Ca1 Cu2 Mg1 P2 [P$\bar{3}$m1]
functional: rMS-RPBEl
density of states within about 0.2 eV of the Fermi level: 0.070 states/eV per atom

In1 Mg1 Sc2 [Fm$\bar{3}$m], substitutional zinc on the magnesium site, substituted fraction x = 1/8
functional: r2SCAN
density of states within about 0.4 eV of the Fermi level: 0.725 states/eV per atom

Cs3 F6 Ir1 [C2/m], neutral interstitial fluorine, 30-site supercell
functional: r2SCAN+D3(BJ)-ATM
computed widest gap near the Fermi level: 2.623 eV
computed gap between filled and empty levels: 0.000 eV

polar orthorhombic ZrO$_2$, substitutional hydrogen on the oxygen site (4-fold site), 6.25% H-doped
functional: HSE12s
computed widest gap near the Fermi level: 4.222 eV
computed gap between filled and empty levels: 0.731 eV
net spin moment of the cell: 1 μB
largest spin moment on one atom: 0.190 μB
expt.: undoped ZrO2 (phase not stated): band gap 5.7 eV (approximate)

Fe1 La1 Mn1 Si2 [I$\bar{4}$m2]
functional: PBEsol
density of states within about 0.4 eV of the Fermi level: 0.765 states/eV per atom
spin polarisation near the Fermi level: -27.89 %
largest spin moment on one atom: 2.136 μB

Fe4 Ni1 Pd2 Pt2, (100) film, ca. 11 Å thick, in the ordered crystal's own setting, outermost Pd sites occupied by Mn
functional: r2SCAN
computed band gap: 0.00 eV

Hg2 Se1 Te1 [Pmn2$_1$], (010) surface plane, slab thickness = 9.0 Å
functional: PBEsol
electron affinity: 4.50 eV

Al1 Ga1 Ta16 [C2/m]
functional: PBEsol
formation energy: -0.03 eV per atom